DFT (r2SCAN) gives Mg<sub>2</sub>Pd<sub>3</sub>Sn<sub>2</sub> (R3m, rhombohedral) a number of electrons in occupied 4d states per Pd atom of 9.5, an occupied Pd 4d band center relative to the Fermi level of -3.58 eV, a number of electrons in occupied 5s states per Sn atom of 1.5, an occupied Sn 5s band center relative to the Fermi level of -7.94 eV, a number of electrons in occupied 5p states per Sn atom of 3.2 and an occupied Sn 5p band center relative to the Fermi level of -3.32 eV.
DFT (r2SCAN) predicts that TaNiRuPt (Pmmm, orthorhombic) has a real part of the dielectric function at 633 nm of 12 and an imaginary permittivity ε″ at 633 nm of 42.